According to r²SCAN, TiRuV4W2O20 [Pm] has an enthalpy of mixing ΔH_mix from the Pmn21 end members RuV2WO10 and TiV2WO10 of -5.122 meV per atom.